Calculated properties

Task: estimate the r2SCAN+U result for CeCu3Os4O12 (Im-3).
Answer: calculated band gap 0.00 eV

Task: estimate the HSE06 hybrid DFT result for Be2GaPTe2 (P6_3mc).
Answer: calculated band gap 1.89 eV